Simulation summary

formula  symmetry  case  functional  remark  result
ordered Hf0.5Zr0.5O2  Pc  titanium-magnesium pair (Ti_Hf–Mg_Hf), 0 charge state, polar o-phase, Hf and Zr ordered on alternate (001) planes  r2SCAN meta-GGA  such values missed their lab check, which had only other elements  Zr 3d initial-state CLS (binding-energy scale, perfect-crystal reference) of one atom at a distance of 4.5 Å from the defect centre -0.11 eV; Zr 3d initial-state CLS (binding-energy scale, perfect-crystal reference) of one atom at a distance of 4.9 Å from the defect centre 0.38 eV
alpha-quartz germanium oxide  -  zinc at an interstitial site (Zn_i), atoms exchanged with reservoirs of the pure elements  HSE06 hybrid DFT  a lower state may be missing; not checked against measurements  defect formation enthalpy with the Fermi energy at midgap -0.74 eV
bare Rh(111)  -  C atom (in C5H7O2; bonded to H and 2 C, and to Rh of the surface) of the adsorbed product of the step Cu(acac)2 → Cu(acac)* + acac*, coverage 1.01 per nm²  r2SCAN ΔSCF on r2SCAN+rVV10 geometries  its lab check passed, but had no case like this; the product may have lower forms  binding energy of the C 1s photoemission line (zero at the Fermi level, calibrated using one measured line) 283.81 eV
one F atom on free-standing graphene with a divacancy whose 4 rim atoms each carry one H  -  -  transition-state theory on r2SCAN+rVV10  not checked against measurements; the highest hop lies on one face, not in the crossing; rough, by a factor of ten or more; no tunnelling  log_10[k(25 °C)/s⁻¹] for crossing the sheet-penetration barrier from the site where it lands -18.8; base-10 logarithm of the rate prefactor in s⁻¹ for passing through the sheet from the landing position, T = 25 °C 13.5; log_10[k(400 °C)/s⁻¹] for crossing the sheet-penetration barrier from the site where it lands -0.9; base-10 logarithm of the rate prefactor in s⁻¹ for passing through the sheet from the landing position, T = 400 °C 13.4
aqueous etching reaction in which HF acts with HCl to split the Si–N bond of Si(NH2)(OH)2-NH2 (a model cluster for Si3N4)  -  associative route in 1 M pre-associated etchant with 3 extra explicit solvent waters  ωB97M-V/C-PCM//B3LYP-D4  this method missed its lab check  Gibbs energy ΔG at 25 °C of the third intermediate (an adduct) referenced to infinitely separated reactants -126.4 kJ mol⁻¹; fourth transition-state free energy with respect to infinitely separated reactants (silicon–nitrogen bond cleavage, 25 °C) -85.1 kJ mol⁻¹; Gibbs energy ΔG of the post-reactive complex relative to the reactants at infinite separation (25 °C) -156.0 kJ mol⁻¹
amorphous indium gallium zinc oxide with an atomic ratio of In:Ga:Zn = 3:2:1  -  O atom (bonded to 1 In and 2 Ga at 1.84 to 2.07 Å), quenched structure 8, no defects  HSE06 on r2SCAN geometries  such values missed their lab check; a learned potential made the glass  ¹⁷O quadrupole coupling C_Q (eQV_zz/h) 5.12 MHz
fluorinated monoclinic HfO2(-111), with 18.3 F per nm²  -  C atom (bonded to 2 F and C; one of 2 alike) of intact adsorbed hexafluorobutadiene, coverage 0.76 per nm²  r2SCAN+rVV10  the surface is metastable, as it has a lower form  shortest C–F bond length 1.30 Å; maximum bond distance r_max(C–F) 1.31 Å; d_C-C 1.33 Å; vertical distance above the highest heavy atom of the adsorbate-free surface 1.8 Å
beta-Si3N4  P63/m  Al on Si's site next to C on N's site, in its lowest form at each charge  r2SCAN meta-GGA  the supercell may bias an open shell's anisotropy; not checked against measurements  lowest principal value of the defect elastic dipole, q = +1, Fermi energy at the valence-band maximum (expansion positive) -4.1 eV; P_2 (principal elastic dipole components ordered P_1 ≤ P_2 ≤ P_3, positive = expansive), q = +1, E_F = E_VBM 12.1 eV; largest eigenvalue of the defect force-dipole tensor at charge +1, with the Fermi level at the valence band edge (positive when the defect expands the lattice) 18.3 eV
fluorinated β-Ga2O3(010), θ(F) = 11.6 nm⁻²  -  ligand transfer F* + Si(CH3)3(NMe2) → NMe2* + SiF(CH3)3, which hands NMe2 to a top Ga atom (originally bonded to 3 F and 2 O), cell area 1.37 nm²  r2SCAN+rVV10  the surface is metastable, as it has a lower form  r(N-Ga) at the TS, bond formed 1.92 Å; r(Si-F) at the TS, bond formed 1.79 Å; r(Si-N) at the TS, bond broken 2.59 Å; F-Ga interatomic distance at the saddle point, shorter of two bonds the reaction breaks 1.89 Å; F-Ga distance at the transition state, a bond that the reaction breaks, longer of two 2.87 Å; lower bound on the barrier's imaginary frequency along the reaction coordinate at the transition state 82 cm^-1
Ca-substituted perovskite SrTiO3 (4 Ca on Sr sites per 8 formula units)  -  single quasirandom supercell, space group P1, (111) film with in-plane lattice fixed to that of SrRuO3  r2SCAN+rVV10  not checked against measurements  Ca effective coordination number 8.2; largest Ca displacement magnitude u_max from ideal positions 0.51 Å; average distance from Ti to its bonded neighbors 1.943 Å; minimum bond length around Ti 1.814 Å; Ti effective coordination number 5.5; largest Ti displacement magnitude u_max from ideal positions 0.20 Å
HOCl + GeH4 reaction yielding HCl + GeH3(OH) in water  -  in pure water, 1 M undissociated molecules, continuum solvation only  PBE0-D3(BJ)/SMD//B3LYP-D4  checked against only a few measurements  free energy of reaction ΔG_r (T = 25 °C) -267.6 kJ mol⁻¹
homogeneous gas-phase protolytic reaction between Ta(NH2)3Cl2 and NH3 producing Ta(NH2)4Cl and HCl  -  -  ωB97X-D3(BJ)  -  entropy of activation at 298 K with respect to the free reactants (singlet channel, 1 bar standard state) -147.0 J/(mol K); zero-point energy of the singlet transition state relative to the separated reactants -2.6 kJ mol⁻¹
Au/Ir(111) (single adatom, 3% biaxial compression)  -  -  transition-state theory on r2SCAN+rVV10  not checked against measurements; only a scale, as the barrier is under 3 kT  Γ_hop per path in the easiest direction at 400 °C 9e+10 s⁻¹
Al3Sc (scandium trialuminide)  Pm-3m  L12 structure, tension along [100] at a constant negative pressure of −2 GPa, other stresses relaxed, stress and strain taken relative to the hydrostatic state  r2SCAN meta-GGA  past the first instability in r2SCAN  transverse strain perpendicular to the loading direction and to [010] at 12.5% tensile strain -1.6 %; transverse strain perpendicular to the loading direction and to [010] at 15% tensile strain -1.9 %; transverse strain perpendicular to the loading direction and to [010] at 17.5% tensile strain -2.2 %; transverse strain perpendicular to the loading direction and to [010] at 20% tensile strain -2.4 %; transverse strain perpendicular to the loading direction and to [010] at 22.5% tensile strain -2.5 %; transverse strain perpendicular to the loading direction and to [010] at 25% tensile strain -2.7 %
amorphous indium gallium zinc oxide with an atomic ratio of In:Ga:Zn = 4:2:3  -  metal with the most spin at an O vacancy holding one H (charge 0; with one electron trapped on metals)  r2SCAN meta-GGA  not checked against measurements; a learned potential made the glass; this method's Ga and In couplings were 30 to 70% too small in two measured radicals; the isotropic part lacks core polarization; such forms are almost never the stable ones; most sites may ionize in a larger cell; some sites have a separate and much higher structure than the next lower charge's  ⟨A_iso(¹¹⁵In)⟩ over 8 sites where that is In 3849 MHz; A_iso(¹¹⁵In) (min. of 8 sites where that metal is In) 2253 MHz; A_iso(¹¹⁵In) (max. of 8 sites where that metal is In) 6630 MHz; 1σ scatter of the ¹¹⁵In Fermi contact term A_iso across 8 sites where that is In 1595 MHz; ¹¹⁵In A_iso, averaged over the 3 sites where it is bonded to 3 O 4882 MHz; ¹¹⁵In A_iso, averaged over the 3 sites where it is bonded to 4 O 3673 MHz
gaseous MoO(SiClF2)Cl2  -  -  ωB97X-D3(BJ)  -  magnitude of the dipole moment 2.00 D
reaction AlH(EtCp)* → AlH* + (EtCp)* on Al-terminated NiAl(100)  -  -  optB88-vdW//rev-vdW-DF2  this method puts whole depositions too far uphill; an adsorbate's ring lies on the surface, and has nearly left its metal  reaction energy E_rxn, non-interacting separate adsorbates -0.77 eV
SiHCl3* → SiHCl2* + Cl* on tetragonal MoSi2(112), Si-terminated, 1.8 C6H6 nm⁻² precoverage  -  A = 1.65 nm²  harmonic transition-state theory on rev-vdW-DF2  this method missed its lab check on clean surfaces' barriers; an adsorbed state may be short-lived; a lower path may have been missed; the saddle is mainly another motion than the bond's breaking  log10(k_rev/s⁻¹) at 300 °C, per site at unit coverages 0.0
ZnInGaO4 (indium gallium zinc oxide)  R3m  sodium-on-indium substitution (Na_In), ordered host, 1×10²⁰ defects per cm³ in charge state -2, excluding free-carrier scattering  r2SCAN + T-matrix and Boltzmann transport  this method missed its lab check on dopants that give free carriers; the defect's scattering is probably a little low; the change in the bonds probably reaches beyond the atoms calculated; the real, disordered material conducts heat much less well  κ_L ∥ c at 300 K 15.5 W/m·K
aqueous-phase reaction of HF2⁻ with Ge(GeH3)(OH)F-GeH3 (Ge cluster model) that breaks the Ge-Ge bond  -  3 additional explicit water molecules, 1 M etchant, associative mechanism  LC-ωPBE-D3(BJ)/SMD//B3LYP-D4  this method missed its lab check; the vibrations don't confirm a saddle  G(TS1) − ΣG(isolated reactants) at 25 °C (Ge–F bond formation and 2 H transfers) 37.8 kJ mol⁻¹
rutile SnO2  P42/mnm  Cr on Sn's site, neutral, 2 unpaired electrons, 1e20 defects/cm³  PBEsol (partly with r2SCAN force constants) + T-matrix and Boltzmann transport  the same calculation in r2SCAN missed its lab check; leaves out scattering by the defect's spin or reorientation; sensitive to a small gap between the defect's levels  in-plane (⊥ c) lattice thermal conductivity at 300 K 28.1 W/m·K; κ_L ∥ c at 300 K 39.6 W/m·K
reaction Hf(cyclo[CCHCHCHCH])(NH)* → Hf(cyclo[CCHCHCHCH])* + NH* on Hf/N-terminated HfN(100)  -  -  r2SCAN+rVV10//rev-vdW-DF2  the same calculation in rev-vdW-DF2 missed its lab check  E_a from the adsorbed reactant 2.25 eV
Ru(0001) with no preadsorbed species  -  band of the Ru-W stretch of W bonded to four F and three Ru (mixed with the Ru-F stretch of F bonded to Ru and W; one mode per cell) at the reacting site after the step WF5* → WF4* + F* (earlier: WF6 dissociates at its bond to F), simulation cell of 1.0 nm²  DFT (PBEsol)  the product may have lower forms  average bond length for the stretching mode 2.317 Å
Br-Si(100)(2×1) with one Si-Br bond on each dimer atom  -  one impact of a neutral 25 eV F atom, impinging normally, impact parameters 0.93 Å (Br, 2.1 Å above the top) and 0.70 Å (Si, at the top), slab 0 K, depth below the host's uppermost atom, negative if above  r2SCAN molecular dynamics  one trajectory, not a mean  projectile depth at 0.6 fs -5.36 Å; projectile depth at 4.5 fs -4.73 Å; projectile depth at 8.4 fs -4.10 Å; projectile depth at 12.3 fs -3.47 Å; projectile depth at 16.6 fs -2.86 Å; projectile depth at 21.6 fs -2.41 Å